{"compound": "Rb3Ag2HP4O14", "space_group": "P-1, No. 2", "method": "HSE06 hybrid DFT", "computed band gap [eV]": 2.44}
{"compound": "Rb3LaU2S6", "space_group": "C2/m, No. 12", "method": "HSE06 hybrid DFT", "computed band gap [eV]": 0.63}
{"compound": "AgCrF4", "space_group": "P21/c, No. 14", "method": "r2SCAN+U", "computed band gap [eV]": 1.89}
{"compound": "Ba3Ir4In4", "space_group": "I-43m, No. 217", "method": "r2SCAN meta-GGA", "computed band gap [eV]": 0.00}